Calculated properties

alpha-Al₂O₃ (R-3c, #167), Cd at the Al position (CdAl), charge -1, atom: Al with 6 O at 1.90 to 1.93 Å, 2.9 Å from the defect by r²SCAN => ground-state partial charge on aluminum from Bader analysis 2.51 e, change in Al Bader charge relative to the perfect crystal 0.00 e
clean (10-10) surface of AlN, surface Al atom (bonded to 3 N, and to O of the adsorbate; 0.1 Å below the adsorbate-free surface's top heavy atom) beside intact adsorbed MeOH, coverage = 1.08/nm2 by r²SCAN on r²SCAN+rVV10 geometries (remark: at best metastable, as a reacted form is lower) => initial-state Bader charge of Al (no core hole) 2.41 e, Q_Bader of Al (final state, incl. core-hole charge) 2.73 e